[HSE06] C4H4O5N (P-1): calculated minimum direct band gap = 4.10 eV, calculated electronic band gap Eg with SOC included = 4.08 eV
[r²SCAN] Ba1 Mg1 Nb1 O6 Sr1 (F-43m): volume per atom = 13 A^3/atom
[r²SCAN+rVV10 shifted to the HSE06 gap] SbNS2F6 (C2/m): 589 nm refractive index for polarization 26° off the c-axis = 1.54, index of refraction for b-polarized light (589 nm) = 1.54, refractive index at 589 nm in a direction 26° from the a axis = 2.83
[r²SCAN] Ca1 Ir1 La2 O6 (P2_1/c): bulk modulus K = 154 GPa
[r²SCAN] In4 Pt1 Sc5 (P4/mmm): net spin moment = 0.0 μ_B/atom
[r²SCAN+rVV10] Nb1 Te8 V3 (Cm): net spin moment = 0.0 μ_B/atom
[r²SCAN] Cu2 Ga3 Y3 (Cmcm): spectral extent of optical hyperbolicity = 0.00 eV, absorptive part ε2 of the interband dielectric function averaged from 800 to 2500 nm = 37
[r²SCAN+rVV10] Cl8 H2 Hf1 K1 (P-1): E_hull = 86 meV atom⁻¹, E_coh per atom = 3.36 eV atom⁻¹, crystal density = 2.62 g/cm^3, formation energy with SOC = -1.465 eV atom⁻¹
[r²SCAN] C2 Ge1 Sb1 Ti4 (P-6m2): number of electrons in occupied 3d states per Ti atom = 2.9, centre of gravity of the occupied Ti 3d states with respect to the Fermi energy = -2.69 eV, number of electrons in occupied 4s states per Ge atom = 1.5, centre of gravity of the occupied Ge 4s states with respect to the Fermi energy = -8.69 eV, number of electrons in occupied 4p states per Ge atom = 2.9, centre of gravity of the occupied Ge 4p states with respect to the Fermi energy = -3.03 eV
[r²SCAN] Cu5 Pd4 Pt1 (P4/mmm): ρλ figure of merit along the worst transport axis = 11.2 ×10⁻¹⁶ Ω m²
[r²SCAN] Cr4 In1 Se8 (F-43m): Vzz(In) = 0.00 ×10²¹ V/m², Vzz(Cr) = -0.41 ×10²¹ V/m², EFG asymmetry parameter η at the Cr site = 0.00, Cr NQCC (absolute value) = 1.50 MHz, highest Cr NQR frequency = 0.749 MHz
[r²SCAN+rVV10] Au1 Ba1 Sr1 (C2/m): avg. Bader charge (Ba) = 0.98 e, avg. Bader charge (Sr) = 0.83 e, avg. Bader charge (Au) = -1.81 e
[r²SCAN] Li2 O2 Pb1 (P-1): ΔEf = -1.6 eV atom⁻¹
[r²SCAN+rVV10] CuC10N2H6Br6 (P-1): net spin moment = 0.0 μ_B/atom
[r²SCAN] La1 Si6 Y2 (P6/mmm): ratio of absorption cross-section to particle volume for a small sphere suspended in water at wavelengths of 400 to 700 nm = 16 μm²/μm³, ratio of absorption cross-section to particle volume for a small sphere suspended in water at wavelengths of 700 to 1350 nm = 3.6 μm²/μm³
[r²SCAN+U+rVV10] Cl2 Cr1 I2 Rb2 (Cmce): number of electrons in occupied 4p states per Rb atom = 6.0, DOS-weighted average of E − E_VBM over occupied Rb 4p states = -10.54 eV, number of electrons in occupied 3d states per Cr atom = 4.7, DOS-weighted average of E − E_VBM over occupied Cr 3d states = -1.78 eV, number of electrons in occupied 5p states per I atom = 5.6, DOS-weighted average of E − E_VBM over occupied I 5p states = -1.92 eV